First-principles data

r2SCAN with spin–orbit coupling run on Sr(IO3)2·H2O (space group C2/c) finished: SOC-corrected r2SCAN band gap = 4.09 eV
r2SCAN with spin–orbit coupling run on Sr2GaPaO6 (space group P2_1/c) finished: SOC-corrected r2SCAN band gap = 3.35 eV
r2SCAN with spin–orbit coupling run on WMo2S6 (space group P-6m2) finished: SOC-corrected r2SCAN band gap = 1.04 eV
r2SCAN with spin–orbit coupling run on Sn2SiSe4 (space group P2_1/c) finished: SOC-corrected r2SCAN band gap = 1.49 eV
r2SCAN with spin–orbit coupling run on K4MgF6 (space group R-3c) finished: SOC-corrected r2SCAN band gap = 7.00 eV
r2SCAN with spin–orbit coupling run on RbF3 (space group P2_12_12_1) finished: SOC-corrected r2SCAN band gap = 2.84 eV
r2SCAN with spin–orbit coupling run on Na2SbF5 (sodium pentafluoroantimonate) (space group P2_12_12_1) finished: SOC-corrected r2SCAN band gap = 5.36 eV
r2SCAN with spin–orbit coupling run on C44H30N4 (space group P-1) finished: SOC-corrected r2SCAN band gap = 1.61 eV
r2SCAN with spin–orbit coupling run on Li2TlCuCl4 (space group Cmcm) finished: SOC-corrected r2SCAN band gap = 1.84 eV
r2SCAN with spin–orbit coupling run on K2CuP3S9 (space group P21/c) finished: SOC-corrected r2SCAN band gap = 2.03 eV
r2SCAN with spin–orbit coupling run on KYMgBr6 (space group P-31c) finished: SOC-corrected r2SCAN band gap = 4.69 eV
r2SCAN with spin–orbit coupling run on RbPb3Cl7 (space group C2/m) finished: SOC-corrected r2SCAN band gap = 3.03 eV
r2SCAN with spin–orbit coupling run on C14H16 (space group P-1) finished: SOC-corrected r2SCAN band gap = 4.47 eV
r2SCAN with spin–orbit coupling run on Mo2Te3Se (space group P3m1) finished: SOC-corrected r2SCAN band gap = 0.65 eV
r2SCAN with spin–orbit coupling run on C3H6Br2Cu2N6 (space group P21/m) finished: SOC-corrected r2SCAN band gap = 2.77 eV
r2SCAN with spin–orbit coupling run on CaWO4 (calcium wolframate) (space group P2_1/c) finished: SOC-corrected r2SCAN band gap = 1.69 eV